First-principles data

Crystal, Space group, Method, Remark, Formation energy [eV per atom], experimental value
W3NbSi8, P2/m, MS2, doubtful: it includes the strain energy of another functional's geometry, -0.23, -
TaKO2S, "P4mm, no. 99", DFT-PBE, -, -2.10, -
MoTaSSe3, "P3m1, no. 156", r2SCAN+rVV10, doubtful: it includes the strain energy of another functional's geometry, -0.87, -
Ge3C, "R3m, no. 160", rev-vdW-DF2, -, 0.57, -
Al4NiCoPt2, "P4/mmm, no. 123", PET-OMat-S (machine-learned potential), -, -0.77, -
TaN, P63mc, PET-OMAD-S (machine-learned potential), -, -0.89, TaN (hexagonal): formation enthalpy = -251 kJ/mol (298 K)
hexagonal antiperovskite Ba3LiN, -, optB88-vdW, -, -0.50, -
TiZrHf2Si4, "Pm, no. 6", rev-vdW-DF2, doubtful: it includes the strain energy of another functional's geometry, -0.82, -
Mn4S2TeSe, "P-6m2, no. 187", AM05, not the ground state; doubtful: it includes the strain energy of another functional's geometry, -0.21, -
MgHgSeTe, "P4/mmm, no. 123", DFT (LDA), -, -0.54, -
ZnAuMn2, "P4/mmm, no. 123", DFT-PBEsol, -, 0.07, -
Cs2Au2Br5Cl, Fmm2, PBE+D3(BJ), doubtful: it includes the strain energy of another functional's geometry, -1.16, -
Mg3GeO4, Cm, rVV10, -, -2.36, -
C14 Mg2Sr, -, DFT-r2SCAN, doubtful: it includes the strain energy of another functional's geometry, -0.11, formation enthalpy = -21.3 kJ/mol (Laves phase)
ZnLaSbSe, "P4/nmm, no. 129", SevenNet-l3i5 (machine-learned potential), doubtful: it relaxed to a cell whose proportions differ from the given one's by over 8%, -1.04, -
GeTi2O6, "C222, no. 21", DFT-PBEsol, doubtful: it includes the strain energy of another functional's geometry, -2.59, -
ZnAgMgGe, "F-43m, no. 216", optB88-vdW, doubtful: it includes the strain energy of another functional's geometry, 0.06, -
TaSbO, "P2_1/c, no. 14", DFT-PBEsol, -, -1.04, -
Ta2Pt3SSe9, P3m1, PBE+D3(BJ), -, -0.53, -
GaNi2Ru, "Fm-3m, no. 225", DFT-PBE, -, 0.00, -
CsCl-type TiNi, -, PET-OMat-S (machine-learned potential), -, -0.36, "formation enthalpy = -15.9 kcal/mol (CsCl type, 298 K)"
rock salt tin monophosphide, "Fm-3m, no. 225", PET-OMAD-S (machine-learned potential), -, -0.07, -
ZnMgBr4, "Cmmm, no. 65", SevenNet-0 (machine-learned potential), -, -1.21, -
rock-salt SnTe, Fm-3m, vdW-DF-cx, -, -0.32, formation enthalpy = -60.7 kJ/mol (298 K)